Calculated properties

[GGA-PBE] TiSiC2 [P63mc], +3% (0001) biaxial strain: (0001) out-of-plane strain = -2.945 %
[PBE+D3(BJ)] WMoS3Se [P3m1], +1% (0001) biaxial strain: (0001) out-of-plane strain = -0.336 %
[r²SCAN] TaNb2N3 [P-6m2], -3% (0001) biaxial strain: (0001) out-of-plane strain = 1.137 %
[GGA-PBEsol] L11 NiCu [R-3m], -1% (0001) biaxial strain: (0001) out-of-plane strain = 0.649 %